Calculated properties

Calculations on a sheet of NbS4W with DFT (PBE) yield a density of states within about 0.2 eV of the Fermi level of 0.448 states/eV per atom.
Calculations on Ba2Ag2PBi (space group P-6m2) (+1.5% biaxial strain in the (11-20) plane) with DFT (PBE) (remark: doubtful) yield a density of states within about 0.2 eV of the Fermi level of 0.105 states/eV per atom.
Calculations on monoclinic CHf6N3 (space group Pm, #6) ((100) plane strained biaxially by +0.75%) with DFT (PBEsol) yield a density of states within about 0.2 eV of the Fermi level of 0.519 states/eV per atom, an energy relative to the unstrained cell of 2.323 meV/atom and a mean in-plane stress, positive in tension of 3.665 GPa.
With revTPSS, we obtain for orthorhombic GePb3Sn2 (space group Imm2, #44) (under +1.5% shear between [100] and [010]) a density of states within about 0.2 eV of the Fermi level of 0.248 states/eV per atom.